First-principles data

PBE+D3 predicts that cinnabar CdTe (same cell size and shape as HgTe) has a lowest optical-branch frequency at the BZ center (negative for an imaginary mode) of 21.37 cm⁻¹.
DFT (LDA) predicts that anatase TiO2 [I41/amd] (-1% uniaxial strain along [001]) has a lowest optical-branch frequency at the BZ center (negative for an imaginary mode) of 156.3 cm⁻¹.
PET-MAD-S 1.6 (machine-learned potential) gives ZnPbSeTe [R3m, No. 160] a lowest optical-branch frequency at the BZ center (negative for an imaginary mode) of 24.25 cm⁻¹.
DFT-PBEsol gives GeSi2 [P-3m1, No. 164] (uniaxial strain ε = -1.2% along [1-100]) a lowest optical-branch frequency at the BZ center (negative for an imaginary mode) of 71.88 cm⁻¹.
MACE-MPA-0 (machine-learned potential) gives NbScSr2O6 [P4/mmm, No. 123] a lowest optical-branch frequency at the BZ center (negative for an imaginary mode) of -168.2 cm⁻¹.
MACE-MPA-0+D3(BJ) (machine-learned potential) predicts that HfPtSe4 [P2/m] has a lowest optical-branch frequency at the BZ center (negative for an imaginary mode) of -57.34 cm⁻¹.
DFT-PBE gives beta-PbF2 a lowest optical-branch frequency at the BZ center (negative for an imaginary mode) of 95.00 cm⁻¹, a ⟨ε_∞⟩ of 3.283, a long-wavelength refractive index n_∞ averaged over polarisation directions of 1.812 and a refractive index difference n_e − n_o of 0.000. As measured, it has an electronic permittivity of 2.9 (fluorite, approximate value) and a refractive index of 1.766 (at 589 nm, 8-coordinate polymorph).
EAM (force field) predicts that Pd3Co3Fe2 [Fmmm, No. 69] has a lowest optical-branch frequency at the BZ center (negative for an imaginary mode) of 67.81 cm⁻¹.
DFT-PBEsol predicts that ordered Ga0.75Al0.25As [Amm2, No. 38] (+4.5% shear deformation between [100] and [010]) has a lowest optical-branch frequency at the BZ center (negative for an imaginary mode) of 55.62 cm⁻¹.
optB88-vdW gives WS3 [Pm-3m] (+4.5% biaxial strain in the (001) plane, other dimensions held) (remark: doubtful) a lowest optical-branch frequency at the BZ center (negative for an imaginary mode) of -155.3 cm⁻¹.
DFT-PBE predicts that InYO3 [R32, No. 155] has a lowest optical-branch frequency at the BZ center (negative for an imaginary mode) of 127.5 cm⁻¹.
DFT (LDA) predicts that GeSO3 [P2_1/m, No. 11] (remark: doubtful: it relaxed to a cell whose proportions differ from the given one's by over 8%) has a lowest optical-branch frequency at the BZ center (negative for an imaginary mode) of 86.16 cm⁻¹.
DFT (r2SCAN) gives ordered In0.25Ga0.75As [Amm2, No. 38] (+4.5% biaxial strain in (001), no Poisson relaxation) a lowest optical-branch frequency at the BZ center (negative for an imaginary mode) of 55.62 cm⁻¹.
DFT-PBEsol gives ordered AlAs0.5P0.5 [P3m1, No. 156] a lowest optical-branch frequency at the BZ center (negative for an imaginary mode) of 82.52 cm⁻¹.
PET-OMAD-S (machine-learned potential) gives ScIn3Al2N6 [P3m1] a lowest optical-branch frequency at the BZ center (negative for an imaginary mode) of 50.75 cm⁻¹.
PBE+D3(BJ) gives AlCl3 [C2/m, No. 12] (uniaxial strain ε = -1% along [010]) a lowest optical-branch frequency at the BZ center (negative for an imaginary mode) of 114.5 cm⁻¹, a ⟨ε_∞⟩ of 3.117 and a long-wavelength refractive index n_∞ averaged over polarisation directions of 1.766. In the lab, unstrained AlCl3 (C2/m) shows a refractive index of 1.56 (at 589 nm).